First-principles data

We ran hybrid DFT (HSE06) on Ba2Cd2P2O (I4/mmm) and found that its B<sub>0</sub> is 51 GPa. When Sc2AlN3 (P-3m1) is calculated with DFT (r2SCAN), the B<sub>0</sub> is 228 GPa.